Calculations on AgSeS (P2/m) with r²SCAN yield a V<sub>zz</sub> at the Se nucleus of 38.4 ×10²¹ V/m², an EFG asymmetry parameter η at the Se site of 0.18, a V<sub>zz</sub> at the S nucleus of 18.0 ×10²¹ V/m², an EFG asymmetry parameter η at the S site of 0.10, an absolute value of the nuclear quadrupole coupling constant of sulfur of 30.1 MHz and a max. NQR freq. (S) of 15.1 MHz.

Calculations on CsK<sub>2</sub>Yb(PO<sub>4</sub>)<sub>2</sub> (P-3m1) with r²SCAN yield a V<sub>zz</sub> at the Cs nucleus of -0.32 ×10²¹ V/m², an EFG asymmetry parameter η at the Cs site of 0.00, an absolute value of the nuclear quadrupole coupling constant of cesium of 0.027 MHz, a max. NQR freq. (Cs) of 0.006 MHz, a V<sub>zz</sub> at the K nucleus of 0.041 ×10²¹ V/m² and an EFG asymmetry parameter η at the K site of 0.00.